First-principles data

Sm3NiAl3Ge2 (samarium nickel aluminum germanide) (P-62m, hexagonal) by r²SCAN (remark: 4f moments left out) -> highest magnetic moment on any atom 0.24 Bohr magnetons, magnetization 0.00 T, spin polarization ratio at the Fermi energy (absolute value) 0.0 %, energy of the lowest non-ferromagnetic order relative to the ferromagnetic state -4.5 meV per magnetic atom
La2Au3Zn3Sb2 (lanthanum gold zinc antimonide) (P-4m2, tetragonal) by r²SCAN -> magnetic moment 0.00 μ_B/atom
K2PdSb2 (potassium palladium antimonide) (Cmcm, orthorhombic) by HSE -> calculated smallest direct band-gap energy Eg,dir 1.48 eV
NaTaSe2 (sodium tantalum selenide) (P63/mmc, hexagonal) by r²SCAN -> density 7.45 g/cm^3, energy relative to competing phases -5 meV per atom, E_coh per atom 4.62 eV/atom